Formula & Space group & Theory & Result \\
\hline
Ra2SiPo2S2 & P21/m & r2SCAN+rVV10 & ⟨q_Bader⟩(Ra) 1.49 e; ⟨q_Bader⟩(Si) 1.61 e; ⟨q_Bader⟩(Po) -0.85 e; ⟨q_Bader⟩(S) -1.44 e \\
Ti3O3N2 & Cmcm & r2SCAN meta-GGA & ⟨q_Bader⟩(Ti) 2.23 e; ⟨q_Bader⟩(O) -1.23 e; ⟨q_Bader⟩(N) -1.51 e \\
C5H5ON3 & P-1 & r2SCAN+rVV10 & ⟨q_Bader⟩(C) 0.76 e; ⟨q_Bader⟩(H) 0.27 e; ⟨q_Bader⟩(O) -1.25 e; ⟨q_Bader⟩(N) -1.30 e \\
Hf2NbGa & P4/mmm & r2SCAN meta-GGA & ⟨q_Bader⟩(Hf) 0.86 e; ⟨q_Bader⟩(Nb) -0.55 e; ⟨q_Bader⟩(Ga) -1.18 e \\
La5ZnSe4 & I4/mmm & r2SCAN+rVV10 & ⟨q_Bader⟩(La) 1.49 e; ⟨q_Bader⟩(Zn) -1.40 e; ⟨q_Bader⟩(Se) -1.51 e \\
Ag5PSe6 & C2/m & r2SCAN meta-GGA & ⟨q_Bader⟩(Ag) 0.40 e; ⟨q_Bader⟩(P) 0.46 e; ⟨q_Bader⟩(Se) -0.41 e \\
cubic Laves phase SmRh2 & - & r2SCAN meta-GGA & ⟨q_Bader⟩(Sm) 1.47 e; ⟨q_Bader⟩(Rh) -0.73 e \\
C2H3CuO2 & P21/m & r2SCAN+rVV10 & ⟨q_Bader⟩(Cu) 0.68 e; ⟨q_Bader⟩(H) 0.06 e; ⟨q_Bader⟩(C) 0.82 e; ⟨q_Bader⟩(O) -1.24 e \\
Sc5MgPt6 & Immm & r2SCAN meta-GGA & ⟨q_Bader⟩(Sc) 1.69 e; ⟨q_Bader⟩(Mg) 1.61 e; ⟨q_Bader⟩(Pt) -1.67 e \\
C16H8F6O6S2 & P-1 & r2SCAN+rVV10 & ⟨q_Bader⟩(C) 0.28 e; ⟨q_Bader⟩(H) 0.08 e; ⟨q_Bader⟩(O) -1.31 e; ⟨q_Bader⟩(S) 3.33 e; ⟨q_Bader⟩(F) -0.67 e \\
Ti2Se2S & R-3m & r2SCAN+rVV10 & ⟨q_Bader⟩(Ti) 1.61 e; ⟨q_Bader⟩(Se) -0.85 e; ⟨q_Bader⟩(S) -1.53 e \\
C5H5NIBr & P-1 & r2SCAN+rVV10 & ⟨q_Bader⟩(C) 0.20 e; ⟨q_Bader⟩(H) 0.21 e; ⟨q_Bader⟩(N) -1.37 e; ⟨q_Bader⟩(I) -0.70 e; ⟨q_Bader⟩(Br) -0.01 e \\